DFT results

Calculations on a-Te₀.₅₂Ge₀.₃In₀.₁₈ with r2SCAN+rVV10 (remark: a learned potential made the glass; this method failed its lab check; its conductivities tend to be low) yield a vibrational thermal conductivity at 600 K in the Allen–Feldman model of 0.159 W m⁻¹ K⁻¹.
Calculations on a-Al₀.₅₇Si₀.₃₆Mg₀.₀₇O₁.₆₅ with r2SCAN+rVV10 (remark: a learned potential made the glass; this method failed its lab check; its conductivities tend to be low) yield a vibrational thermal conductivity at 100 K in the Allen–Feldman model of 0.495 W m⁻¹ K⁻¹, a vibrational thermal conductivity at 150 K in the Allen–Feldman model of 0.741 W m⁻¹ K⁻¹, a vibrational thermal conductivity at 200 K in the Allen–Feldman model of 0.920 W m⁻¹ K⁻¹, a vibrational thermal conductivity at 250 K in the Allen–Feldman model of 1.05 W m⁻¹ K⁻¹, a vibrational thermal conductivity at 400 K in the Allen–Feldman model of 1.27 W m⁻¹ K⁻¹ and a vibrational thermal conductivity at 500 K in the Allen–Feldman model of 1.35 W m⁻¹ K⁻¹.